Relaxed structures from a DFT study of these cases:
- O on C's site with added H near the interface of nitrided SiO2 on the polar faces of 4H-SiC
- O on C's site near the interface of nitrided SiO2 on the polar faces of 4H-SiC

They can include metastable forms and reference structures, such as a clean host or a free molecule. Learned potentials proposed many of the starting structures, and made any amorphous part.

A periodic cell (C82H4N13O63Si122, charge +3), relaxed in r2SCAN:
284
Lattice="11.0972 0 0 -0.4268 11.089 0 -0.4669 -0.38 26.8402" pbc="T T T"
C 7.984 0.704 0.54
C 2.024 2.062 0.712
C 3.284 7.29 0.698
C 0.207 7.955 0.696
C 10.129 2.941 0.792
C 6.345 6.515 0.754
N 5.004 1.38 0.919
C 1.215 5.061 0.864
N 8.375 8.789 0.886
N 5.405 9.569 0.861
N 2.449 10.251 0.943
N 10.542 10.972 0.896
N 7.096 3.61 0.971
N 4.192 4.287 0.974
N 9.253 5.827 1.012
Si 7.103 10.012 1.233
Si 1.576 0.327 1.343
Si 9.727 1.138 1.29
Si 6.68 1.904 1.335
Si 3.755 2.59 1.345
Si 5.029 7.854 1.26
Si 1.993 8.554 1.325
Si 10.045 9.293 1.284
Si 4.139 10.76 1.343
Si 0.762 3.333 1.413
Si 8.778 4.136 1.416
Si 5.842 4.778 1.423
Si 2.945 5.517 1.417
Si 8.052 7.08 1.392
Si -0.156 6.252 1.459
C 1.578 0.38 3.244
C 9.683 1.134 3.205
C 6.709 1.858 3.236
C 4.996 7.774 3.189
C 1.993 8.499 3.232
C 10.125 9.241 3.211
C 7.128 10.03 3.177
C 4.143 10.735 3.242
C 3.713 2.592 3.254
C 0.745 3.336 3.291
C 8.833 4.089 3.296
C 5.856 4.827 3.298
C 2.882 5.564 3.296
C -0.118 6.288 3.32
C 7.982 7.059 3.279
Si 6.698 8.301 3.836
Si 3.715 9.008 3.839
Si 8.835 10.489 3.823
Si 6.277 0.142 3.855
Si 3.288 0.871 3.87
Si 0.298 1.604 3.861
Si 8.406 2.351 3.866
Si 5.426 3.089 3.881
Si 2.455 3.828 3.894
Si 10.548 4.562 3.906
Si 7.556 5.328 3.901
Si 4.587 6.065 3.883
Si 1.591 6.787 3.891
Si 9.692 7.539 3.888
Si 0.722 9.742 3.853
C 8.834 10.482 5.743
C 6.279 0.139 5.771
C 3.292 0.875 5.78
C 0.298 1.604 5.766
C 8.412 2.347 5.772
C 5.432 3.092 5.784
C 2.449 3.833 5.792
C 10.55 4.57 5.808
C 7.557 5.323 5.795
C 4.585 6.064 5.785
C 1.588 6.79 5.804
C 9.691 7.536 5.796
C 6.693 8.285 5.759
C 3.718 9.006 5.761
C 0.728 9.739 5.765
Si 1.583 0.374 6.368
Si 9.689 1.109 6.367
Si 6.707 1.858 6.391
Si 3.73 2.599 6.39
Si 0.738 3.325 6.373
Si 8.827 4.075 6.371
Si 5.852 4.82 6.397
Si 2.887 5.561 6.38
Si -0.127 6.304 6.383
Si 7.97 7.052 6.378
Si 4.996 7.785 6.389
Si 2.018 8.521 6.376
Si 10.115 9.267 6.37
Si 7.128 10 6.377
Si 4.147 10.733 6.38
C 1.585 0.369 8.269
C 9.689 1.105 8.265
C 6.708 1.859 8.3
C 3.734 2.605 8.291
C 0.736 3.32 8.272
C 8.821 4.071 8.259
C 5.85 4.818 8.308
C 2.895 5.564 8.28
C 7.967 7.052 8.287
C 4.992 7.777 8.307
C 2.025 8.525 8.297
C 10.112 9.273 8.284
C 7.13 9.993 8.29
C 4.15 10.732 8.295
C -0.13 6.308 8.352
Si 10.092 2.831 8.847
Si 1.21 5.041 8.818
Si -0.117 -0.096 8.909
Si 7.986 0.627 8.914
Si 5.003 1.369 8.918
Si 2.039 2.076 8.872
Si 7.126 3.583 8.921
Si 4.153 4.324 8.937
Si 9.2 5.784 8.854
Si 6.267 6.542 8.923
Si 3.293 7.282 8.923
Si 0.314 8.091 8.859
Si 8.408 8.773 8.912
Si 5.426 9.498 8.92
Si 2.446 10.257 8.906
C 10.087 2.828 10.713
C 1.194 5.068 10.713
C -0.107 -0.107 10.834
C 7.989 0.626 10.826
C 4.996 1.37 10.83
C 2.04 2.071 10.755
C 7.142 3.595 10.832
C 9.236 5.787 10.788
Si -0.127 6.293 10.8
C 6.283 6.538 10.833
C 0.309 8.06 10.831
C 8.419 8.769 10.823
C 5.42 9.481 10.835
C 2.438 10.249 10.836
C 4.138 4.338 10.874
C 3.271 7.278 10.884
Si 0.717 3.312 11.164
Si 9.704 1.129 11.423
Si 6.704 1.867 11.437
Si 8.869 4.043 11.436
Si 7.99 7.051 11.433
Si 2.015 8.543 11.38
Si 7.124 9.996 11.443
Si 4.161 10.733 11.438
Si 1.589 0.393 11.473
Si 3.707 2.596 11.456
Si 5.87 4.817 11.48
Si 2.836 5.547 11.495
Si 5.006 7.748 11.461
Si 10.103 9.28 11.459
H 0.118 6.114 12.739
C 0.721 3.32 12.903
O 2.036 8.73 13.199
C 9.729 1.139 13.331
C 6.681 1.864 13.31
C 8.015 7.033 13.306
C 7.12 9.986 13.338
C 4.144 10.694 13.348
C 3.7 2.583 13.376
C 8.893 4.021 13.369
C 5.909 4.817 13.4
C 4.951 7.698 13.377
C 10.149 9.258 13.379
C 1.609 0.383 13.495
C 2.833 5.483 13.471
C -0.128 6.178 13.811
Si 0.35 1.781 13.896
Si 8.394 2.32 13.935
Si 2.214 3.627 13.913
Si 7.661 5.31 13.95
Si 3.736 8.986 13.876
Si 6.273 0.147 13.964
Si 3.352 0.865 14.026
Si 5.436 3.112 14.016
Si 10.672 4.251 14.011
Si 9.654 7.571 14.047
Si 6.702 8.25 13.969
Si 8.807 10.531 13.958
Si 4.587 5.943 14.087
Si 0.699 9.759 14.069
Si 1.541 6.198 14.5
C 0.724 3.199 15.243
H 6.673 8.225 15.447
O 3.371 8.733 15.413
O 3.652 0.933 15.64
O 8.399 2.162 15.568
O 7.951 5.443 15.559
O 8.56 10.715 15.584
N 6.305 0.391 15.699
O 4.57 5.677 15.713
N 9.453 7.781 15.734
N 0.77 9.246 15.729
N 5.378 3.094 15.765
N 1.706 6.598 16.114
Si 7.93 0.731 16.226
Si 5.065 1.453 16.328
H 0.728 3.133 16.331
Si 2.131 8.313 16.364
Si 8.932 6.318 16.505
Si -0.621 8.752 16.725
Si 5.021 4.486 16.774
O 10.305 5.434 16.79
Si 0.542 6.18 17.376
O 6.126 5.17 17.741
O 0.057 7.685 17.749
O 7.909 0.854 17.792
O 3.903 3.922 17.831
O 8.168 6.804 17.799
O 2.65 8.47 17.839
O 9.889 9.772 17.799
O 4.898 1.516 17.929
Si 6.829 6.359 18.597
O 5.885 7.667 18.727
Si 3.989 2.592 18.788
O 1.106 5.597 18.758
O 0.235 0.733 18.913
O 2.505 2 18.979
Si 7.608 0.359 19.307
O 5.984 10.347 19.322
O 2.015 10.435 19.331
Si 10.024 10.497 19.255
Si 2.452 8.884 19.401
Si 1.704 0.769 19.615
Si 5.505 8.851 19.784
O 8.538 10.728 19.753
O 7.414 5.825 19.987
O 1.416 7.842 20.093
O 3.915 8.817 20.052
O 7.451 1.715 20.155
O 4.635 2.823 20.23
O 10.113 6.262 20.172
Si 0.652 6.39 20.154
O -0.364 9.824 20.577
Si 8.786 5.526 20.806
O 8.926 3.901 20.866
O 1.458 0.854 21.22
O 6.23 8.46 21.159
Si 7.929 2.71 21.361
O 1.183 5.662 21.476
Si 5.126 2.633 21.764
O 6.554 3.389 21.905
Si 0.222 10.67 21.867
O 5.428 1.086 22.159
O 7.594 10.444 22.158
O 8.573 6.127 22.272
O 8.665 1.847 22.517
Si 6.611 9.221 22.522
O 10.528 0.049 22.787
O 3.977 3.151 22.757
O 1.261 9.877 22.821
Si 8.972 0.334 23.015
Si 1.295 5.792 23.079
O 5.307 9.818 23.257
Si 5.269 0.245 23.537
Si 7.718 6.624 23.528
O 2.364 6.932 23.473
O 7.347 8.181 23.467
O 1.821 4.38 23.622
O 6.383 5.721 23.67
O -0.107 6.158 23.77
O 3.707 0.23 23.864
Si 3.189 3.664 24.065
Si 2.038 10.353 24.174
O 8.616 0.009 24.576
O 6.128 0.879 24.78
O 4.204 4.679 24.811
Si 5.298 5.861 24.846
O 4.601 7.325 24.756
Si 3.004 7.537 24.817
O 8.613 6.547 24.853
O 2.59 9.071 24.965
O 1.497 0.126 25.134
O 2.668 2.518 25.081
Si 10.105 6.061 25.118
O -0.051 2.167 25.201
O 8.264 2.372 25.347
Si 7.592 0.872 25.503
O 9.973 4.476 25.471
Si 1.423 1.653 25.67
Si 9.732 2.914 25.807
O 2.508 6.703 26.13
O -0.292 7.15 26.138
O 6.152 5.843 26.216
H 0.792 4.689 26.613

A periodic cell (C82H4N13O63Si122, charge +3), relaxed in r2SCAN:
284
Lattice="11.0972 0 0 -0.4268 11.089 0 -0.4669 -0.38 26.8402" pbc="T T T"
C 7.99 0.706 0.542
C 2.028 2.063 0.717
C 3.29 7.293 0.7
C 0.212 7.957 0.698
C 10.133 2.944 0.796
C 6.348 6.519 0.758
N 5.01 1.382 0.924
C 1.22 5.064 0.864
N 8.381 8.792 0.889
N 5.412 9.571 0.866
N 2.455 10.255 0.946
N 10.548 10.976 0.9
N 7.101 3.613 0.974
N 4.199 4.289 0.975
N 9.258 5.83 1.012
Si 7.11 10.014 1.239
Si 9.733 1.141 1.296
Si 6.687 1.907 1.339
Si 3.761 2.593 1.349
Si 5.034 7.857 1.268
Si 1.999 8.557 1.327
Si 10.051 9.296 1.289
Si 4.145 10.763 1.348
Si 1.581 0.329 1.35
Si 0.767 3.337 1.416
Si 8.783 4.14 1.421
Si 5.848 4.781 1.428
Si 2.95 5.519 1.419
Si 8.056 7.082 1.395
Si -0.151 6.255 1.463
C 9.69 1.138 3.212
C 6.717 1.861 3.24
C 5.002 7.777 3.196
C 2 8.502 3.233
C 10.132 9.244 3.213
C 7.137 10.032 3.183
C 4.15 10.738 3.247
C 1.584 0.382 3.251
C 3.72 2.596 3.257
C 0.752 3.339 3.292
C 8.839 4.093 3.299
C 5.863 4.831 3.303
C 2.889 5.567 3.296
C -0.112 6.291 3.322
C 7.989 7.061 3.279
Si 6.708 8.302 3.843
Si 3.719 9.01 3.845
Si 8.845 10.492 3.83
Si 6.286 0.144 3.859
Si 3.295 0.874 3.873
Si 0.305 1.61 3.868
Si 8.414 2.357 3.874
Si 5.434 3.092 3.883
Si 2.46 3.831 3.898
Si 10.554 4.564 3.91
Si 7.564 5.332 3.908
Si 4.592 6.066 3.889
Si 1.599 6.79 3.893
Si 9.698 7.543 3.892
Si 0.729 9.743 3.858
C 6.289 0.142 5.775
C 3.3 0.877 5.782
C 0.307 1.613 5.774
C 8.422 2.356 5.782
C 5.441 3.096 5.786
C 2.456 3.836 5.796
C 10.558 4.572 5.804
C 7.567 5.328 5.802
C 4.59 6.066 5.79
C 1.598 6.794 5.799
C 9.699 7.54 5.792
C 6.707 8.286 5.767
C 3.723 9.008 5.77
C 0.736 9.741 5.772
C 8.846 10.484 5.752
Si 1.589 0.379 6.366
Si 9.698 1.114 6.372
Si 6.718 1.863 6.392
Si 3.738 2.603 6.388
Si 0.744 3.338 6.387
Si 8.842 4.088 6.388
Si 5.861 4.825 6.398
Si 2.886 5.563 6.388
Si -0.119 6.307 6.387
Si 7.989 7.052 6.396
Si 5.008 7.786 6.388
Si 2.019 8.518 6.389
Si 10.126 9.262 6.385
Si 7.14 10.002 6.381
Si 4.157 10.736 6.377
C 1.591 0.377 8.267
C 9.701 1.108 8.271
C 6.72 1.866 8.303
C 3.744 2.607 8.29
C 0.745 3.341 8.294
C 8.838 4.093 8.28
C 5.858 4.823 8.308
C 2.888 5.561 8.29
C -0.12 6.311 8.289
C 7.996 7.047 8.311
C 5.011 7.779 8.302
C 2.021 8.52 8.326
C 10.129 9.264 8.305
C 7.141 9.997 8.298
C 4.16 10.736 8.294
Si 10.1 2.841 8.848
Si -0.108 -0.1 8.906
Si 7.998 0.632 8.912
Si 5.015 1.374 8.911
Si 2.045 2.086 8.863
Si 7.141 3.596 8.915
Si 4.157 4.33 8.927
Si 1.175 5.095 8.869
Si 9.28 5.808 8.914
Si 6.291 6.544 8.919
Si 3.313 7.272 8.902
Si 0.295 8.024 8.908
Si 8.422 8.773 8.92
Si 5.437 9.5 8.913
Si 2.451 10.267 8.886
C 2.055 2.071 10.749
C 10.092 2.836 10.715
C -0.1 -0.096 10.841
C 7.998 0.634 10.831
C 5.01 1.371 10.83
C 7.145 3.601 10.829
C 1.176 5.102 10.756
C 9.297 5.807 10.845
C 6.296 6.54 10.832
C 8.432 8.777 10.838
C 5.429 9.486 10.835
C 2.451 10.274 10.827
C 4.149 4.335 10.866
C 3.301 7.272 10.854
C 0.305 8.027 10.882
Si 0.734 3.327 11.129
Si 2.031 8.547 11.213
Si 9.711 1.146 11.419
Si 6.715 1.877 11.431
Si 3.72 2.595 11.439
Si 8.867 4.065 11.415
Si 8.008 7.045 11.429
Si 5.023 7.75 11.448
Si 7.135 10.001 11.437
Si 4.174 10.738 11.427
Si 1.589 0.403 11.457
Si 5.873 4.822 11.469
Si 2.842 5.54 11.467
Si -0.092 6.269 11.47
Si 10.123 9.29 11.46
C 0.736 3.304 12.868
O 2.122 8.677 13.101
C 9.726 1.162 13.341
C 6.685 1.877 13.31
C 8.012 7.043 13.307
H 1.85 7.758 13.336
C 7.109 9.999 13.337
C 3.709 2.577 13.368
C 8.882 4.038 13.357
C 5.9 4.822 13.394
C 4.983 7.695 13.381
C 10.113 9.291 13.402
C 4.141 10.701 13.353
C 1.6 0.411 13.534
C 2.838 5.494 13.452
C -0.106 6.249 13.471
Si 0.334 1.834 13.895
Si 8.394 2.342 13.942
Si 2.241 3.64 13.861
Si 10.668 4.315 13.871
Si 7.645 5.321 13.936
Si 3.827 8.992 13.896
Si 6.276 0.166 13.963
Si 3.355 0.872 14.041
Si 5.44 3.12 14.013
Si 9.666 7.557 14.007
Si 6.723 8.255 13.971
Si 8.774 10.557 13.958
Si 4.579 5.943 14.09
Si 0.526 9.914 14.205
Si 1.418 6.018 14.459
C 0.759 3.357 15.204
O 3.293 8.681 15.367
H 6.687 8.246 15.452
O 8.397 2.175 15.575
O 7.896 5.421 15.552
O 8.554 10.725 15.589
N 6.304 0.4 15.698
O 3.653 0.937 15.652
O 4.545 5.678 15.717
N 9.476 7.714 15.706
N 5.373 3.1 15.763
N 0.72 9.259 15.775
N 1.573 6.551 16.049
Si 7.926 0.744 16.231
Si 5.069 1.463 16.33
H 0.756 3.358 16.294
Si 2.068 8.243 16.331
Si 8.891 6.281 16.491
Si 5.002 4.487 16.776
O 10.236 5.378 16.82
Si 10.423 8.7 16.751
Si 0.482 6.128 17.375
O 6.1 5.171 17.75
O 7.905 0.859 17.796
O 3.88 3.909 17.823
O 8.129 6.822 17.765
O 0.024 7.641 17.761
O 2.629 8.35 17.799
O 9.812 9.711 17.816
O 4.911 1.521 17.93
Si 6.807 6.369 18.59
O 1.08 5.555 18.747
O 5.862 7.674 18.72
Si 3.965 2.575 18.777
O 0.201 0.688 18.877
O 2.488 1.947 18.914
O 1.962 10.373 19.213
Si 7.584 0.361 19.307
Si 2.427 8.833 19.347
O 5.959 10.352 19.305
Si 9.985 10.465 19.258
Si 1.685 0.716 19.549
Si 5.479 8.858 19.773
O 8.509 10.727 19.764
O 7.407 5.843 19.974
O 3.884 8.822 20.011
O 7.416 1.715 20.15
Si 0.639 6.356 20.148
O 1.404 7.805 20.074
O 4.577 2.801 20.232
O 10.101 6.242 20.163
O -0.388 9.797 20.572
Si 8.769 5.521 20.802
O 8.894 3.895 20.851
O 1.481 0.8 21.158
O 6.192 8.475 21.153
Si 7.893 2.712 21.355
O 1.171 5.641 21.476
Si 5.093 2.628 21.763
Si 0.213 10.659 21.849
O 6.516 3.398 21.881
O 5.414 1.088 22.166
O 7.587 10.438 22.157
O 8.563 6.116 22.268
O 8.625 1.852 22.513
Si 6.596 9.222 22.52
O 10.519 0.088 22.743
O 3.949 3.151 22.756
O 1.238 9.878 22.825
Si 8.961 0.341 23.004
Si 1.283 5.787 23.082
O 5.3 9.821 23.265
O 7.334 8.171 23.449
Si 5.26 0.247 23.547
Si 7.712 6.617 23.528
O 2.354 6.928 23.468
O 1.805 4.38 23.638
O 6.381 5.709 23.674
O -0.119 6.163 23.766
O 3.696 0.226 23.866
Si 3.177 3.664 24.073
Si 2.024 10.351 24.176
O 8.619 0.014 24.568
O 4.596 7.323 24.736
O 6.128 0.878 24.784
O 4.199 4.676 24.81
Si 5.292 5.859 24.847
Si 2.999 7.534 24.812
O 8.61 6.553 24.85
O 2.578 9.066 24.958
O 1.486 0.124 25.136
O 2.665 2.512 25.086
Si 10.101 6.065 25.121
O -0.051 2.171 25.205
O 8.267 2.372 25.349
Si 7.595 0.872 25.505
O 9.97 4.479 25.469
Si 1.42 1.651 25.678
Si 9.732 2.917 25.812
O 2.516 6.702 26.131
O -0.292 7.154 26.137
O 6.145 5.85 26.216
H 0.796 4.692 26.613

A periodic cell (C82H4N13O63Si122, net moment 1 μB), relaxed in r2SCAN:
284
Lattice="11.0972 0 0 -0.4268 11.089 0 -0.4669 -0.38 26.8402" pbc="T T T"
C 7.992 0.716 0.531
C 2.036 2.074 0.701
C 3.294 7.302 0.699
C 0.214 7.966 0.695
C 10.139 2.95 0.784
C 6.353 6.525 0.75
N 5.014 1.391 0.909
C 1.225 5.072 0.85
N 8.386 8.799 0.875
N 5.415 9.578 0.852
N 2.458 10.262 0.931
N 10.552 10.984 0.884
N 7.105 3.62 0.958
N 4.204 4.298 0.961
N 9.263 5.838 0.994
Si 7.113 10.02 1.238
Si 1.586 0.338 1.345
Si 9.738 1.147 1.293
Si 6.689 1.915 1.338
Si 3.767 2.602 1.349
Si 5.039 7.865 1.268
Si 2.002 8.566 1.33
Si 10.055 9.304 1.291
Si 4.148 10.771 1.345
Si 0.774 3.345 1.412
Si 8.787 4.148 1.417
Si 5.853 4.788 1.427
Si 2.955 5.526 1.417
Si 8.061 7.089 1.392
Si -0.146 6.263 1.46
C 1.588 0.392 3.233
C 9.694 1.145 3.196
C 6.719 1.868 3.228
C 3.723 2.603 3.244
C 5.006 7.783 3.181
C 2.003 8.511 3.221
C 10.135 9.253 3.2
C 7.14 10.04 3.167
C 4.153 10.746 3.232
C 0.757 3.345 3.278
C 8.843 4.098 3.283
C 5.867 4.837 3.29
C 2.894 5.573 3.282
C -0.107 6.296 3.306
C 7.994 7.067 3.264
Si 6.712 8.309 3.838
Si 3.725 9.018 3.843
Si 8.848 10.501 3.83
Si 6.288 0.151 3.858
Si 3.297 0.882 3.875
Si 0.31 1.616 3.868
Si 8.418 2.362 3.872
Si 5.435 3.099 3.886
Si 2.464 3.838 3.901
Si 10.559 4.57 3.909
Si 7.569 5.337 3.906
Si 4.596 6.072 3.889
Si 1.604 6.797 3.892
Si 9.704 7.549 3.889
Si 0.732 9.755 3.859
C 6.71 8.291 5.742
C 3.731 9.015 5.746
C 8.849 10.493 5.734
C 6.29 0.146 5.758
C 3.302 0.885 5.77
C 0.311 1.617 5.759
C 8.424 2.356 5.763
C 5.44 3.101 5.775
C 2.458 3.844 5.785
C 10.563 4.576 5.786
C 7.573 5.329 5.786
C 4.595 6.071 5.775
C 1.603 6.801 5.779
C 9.705 7.545 5.773
C 0.74 9.753 5.754
Si 1.593 0.388 6.383
Si 9.703 1.122 6.382
Si 6.718 1.867 6.394
Si 3.735 2.61 6.404
Si 0.747 3.34 6.394
Si 8.85 4.083 6.388
Si 5.866 4.831 6.403
Si 2.891 5.574 6.397
Si -0.11 6.31 6.389
Si 7.993 7.059 6.387
Si 5.013 7.793 6.389
Si 2.027 8.528 6.381
Si 10.128 9.27 6.381
Si 7.143 10.006 6.379
Si 4.157 10.741 6.384
C 1.595 0.389 8.269
C 9.706 1.115 8.267
C 6.717 1.867 8.279
C 3.735 2.614 8.288
C 0.747 3.338 8.271
C 8.848 4.078 8.258
C 5.865 4.827 8.29
C 2.895 5.576 8.278
C -0.11 6.313 8.272
C 7.995 7.054 8.273
C 5.015 7.786 8.282
C 2.032 8.536 8.27
C 10.13 9.271 8.271
C 7.145 9.997 8.272
C 4.158 10.74 8.279
Si -0.102 -0.102 8.919
Si 7.996 0.633 8.906
Si 5.01 1.379 8.916
Si 2.033 2.103 8.911
Si 10.123 2.845 8.886
Si 7.147 3.593 8.916
Si 4.162 4.339 8.938
Si 1.188 5.072 8.872
Si 9.264 5.8 8.879
Si 6.295 6.549 8.919
Si 3.305 7.303 8.907
Si 0.321 8.053 8.88
Si 8.429 8.773 8.912
Si 5.439 9.507 8.912
Si 2.447 10.264 8.908
C 1.197 5.076 10.74
C -0.095 -0.112 10.824
C 7.989 0.624 10.79
C 5 1.377 10.809
C 2.035 2.096 10.795
C 10.121 2.832 10.752
C 7.153 3.588 10.804
C 4.16 4.352 10.845
C 9.261 5.787 10.761
C 6.305 6.545 10.818
C 3.295 7.322 10.816
C 0.332 8.069 10.79
C 8.438 8.767 10.814
C 5.433 9.494 10.81
C 2.442 10.271 10.819
Si -0.11 6.304 11.214
Si 0.736 3.343 11.332
Si 9.705 1.112 11.414
Si 6.712 1.864 11.42
Si 8.877 4.053 11.443
Si 8.027 7.034 11.434
Si 5.021 7.758 11.435
Si 2.024 8.557 11.36
Si 7.14 9.994 11.428
Si 4.161 10.741 11.426
Si 1.585 0.406 11.506
Si 3.72 2.618 11.46
Si 5.89 4.816 11.463
Si 2.862 5.598 11.471
Si 10.136 9.263 11.46
H 0.053 5.933 13.011
C 0.763 3.3 13.106
O 2.068 8.737 13.159
C 9.7 1.059 13.264
C 6.689 1.837 13.282
C 8.87 3.994 13.326
C 2.921 5.58 13.315
C 8.069 7.011 13.31
C 4.994 7.715 13.343
C 7.121 9.963 13.317
C 4.132 10.691 13.329
C 3.74 2.589 13.364
C 5.94 4.813 13.376
C 10.179 9.199 13.382
C 1.591 0.366 13.509
Si 3.738 8.965 13.845
Si 6.261 0.128 13.929
Si 8.424 2.292 13.908
Si 2.361 3.8 13.894
Si 7.695 5.283 13.93
Si 6.736 8.229 13.941
Si 8.811 10.489 13.923
Si 3.325 0.88 14.008
Si 0.245 1.741 14.021
Si 5.465 3.1 13.978
Si 4.596 5.957 13.991
C -0.114 5.996 14.133
Si 9.749 7.479 14.094
Si 0.728 9.727 14.051
Si 10.583 4.104 14.222
Si 1.642 5.764 14.722
C -0.136 2.791 15.434
H 6.691 8.213 15.421
O 3.401 8.704 15.392
O 8.244 2.132 15.535
O 3.626 0.932 15.629
O 7.994 5.429 15.556
O 4.584 5.673 15.642
O 8.538 10.696 15.557
N 6.256 0.337 15.68
N 5.38 3.079 15.741
N 0.802 9.208 15.718
N 9.454 7.796 15.772
Si 7.883 0.69 16.174
N 1.795 6.567 16.236
Si 5.045 1.442 16.286
Si 2.163 8.266 16.338
H 10.511 2.571 16.39
Si 8.951 6.322 16.515
Si 5.002 4.486 16.702
Si -0.575 8.737 16.719
O 10.29 5.46 16.942
Si 0.579 6.183 17.414
O 6.09 5.172 17.713
O 7.89 0.816 17.754
O 3.901 3.931 17.8
O 8.127 6.821 17.785
O 0.091 7.701 17.791
O 2.667 8.559 17.822
O 9.945 9.792 17.788
O 4.877 1.509 17.902
Si 6.8 6.35 18.558
Si 3.988 2.606 18.741
O 5.848 7.654 18.739
O 1.112 5.605 18.826
O 0.22 0.771 18.947
O 2.505 2.037 19.01
Si 10.031 10.509 19.233
Si 7.611 0.348 19.264
O 5.982 10.342 19.334
Si 2.446 8.918 19.376
O 2.007 10.473 19.372
Si 1.696 0.809 19.623
O 8.538 10.72 19.732
Si 5.485 8.849 19.776
O 7.393 5.82 19.963
O 7.464 1.708 20.126
O 1.421 7.883 20.111
O 3.901 8.845 20.065
O 4.649 2.832 20.194
O 10.095 6.311 20.196
Si 0.641 6.437 20.156
O -0.374 9.845 20.581
O 8.927 3.913 20.844
Si 8.77 5.542 20.774
O 1.445 0.889 21.237
O 6.209 8.46 21.161
Si 7.935 2.712 21.32
O 1.161 5.708 21.489
Si 5.128 2.643 21.723
O 6.562 3.387 21.879
Si 0.219 10.69 21.857
O 5.426 1.099 22.144
O 7.602 10.44 22.148
O 8.548 6.116 22.257
O 8.668 1.85 22.488
Si 6.608 9.226 22.509
O 3.985 3.17 22.73
O 10.529 0.052 22.799
O 1.262 9.895 22.815
Si 8.971 0.341 22.999
Si 1.285 5.817 23.08
O 5.319 9.839 23.26
Si 5.276 0.267 23.525
Si 7.71 6.624 23.514
O 2.355 6.953 23.48
O 7.341 8.183 23.458
O 1.822 4.4 23.607
O 6.373 5.725 23.662
O -0.114 6.173 23.779
O 3.714 0.248 23.852
Si 3.19 3.677 24.037
Si 2.043 10.372 24.16
O 8.606 0.019 24.561
O 4.602 7.339 24.737
O 6.132 0.905 24.768
O 4.197 4.692 24.793
Si 5.292 5.872 24.84
O 8.604 6.548 24.84
Si 3.007 7.558 24.817
O 2.603 9.095 24.952
O 1.504 0.143 25.121
O 2.669 2.528 25.052
Si 10.096 6.071 25.124
O -0.042 2.182 25.193
O 8.276 2.379 25.334
Si 7.595 0.884 25.502
O 9.972 4.482 25.459
Si 1.432 1.667 25.668
Si 9.74 2.921 25.808
O 2.515 6.725 26.126
O -0.301 7.168 26.13
O 6.145 5.854 26.205
H 0.804 4.699 26.6
